Computed values

| compound | space group | system | method | remark | average electron effective mass [m_0] |
|---|---|---|---|---|---|
| monoclinic ordered InSe0.75S0.25 | Cm | nanosheet, 1-layer-thick film | PBE+D3(BJ) | - | 0.20 |
| monoclinic Bi2S3Sb2SeTe2 | Cm | nanosheet, 1-layer-thick film | RPBE+D3 | - | 0.17 |
| monoclinic ordered Sb2Se0.5Te2.5 | P2/m | nanosheet, 1-layer-thick film | RPBE+D3 | - | 0.11 |
| monoclinic CdS4SeZn4 | Cm | - | GGA-PBE | - | 0.14 |
| rhombohedral tungsten disulphide | - | nanosheet, 2-layer | SCAN | - | 0.29 |
| monoclinic ordered In0.25Ga0.75Se | Cm | nanosheet, 2-layer | r2SCAN+D3(BJ) | - | 0.16 |
| tetragonal Ba6GeO10Si | I-42m | - | GGA-PBEsol | - | 0.49 |
| HfSiTe4 | Cmc21 | - | mBJ | doubtful | 0.36 |